When SrTi(PO4)2 (C2/c) is calculated with r2SCAN+SOC, the hole-band spin splitting is 0.00 meV, the linear spin-splitting coefficient for holes is 0.00 eV Å, the conduction band spin-splitting energy is 0.00 meV and the k-linear conduction-band spin-splitting coefficient is 0.00 eV Å.